{"compound": "Na2HgBr2Cl2", "space_group": "#65", "method": "Hartree-Fock", "remark": "doubtful: it includes the strain energy of another functional's geometry", "excess enthalpy over a mechanical mixture of Cmmm Na2HgBr4 and Cmmm Na2HgCl4 [meV atom⁻¹]": -4.545}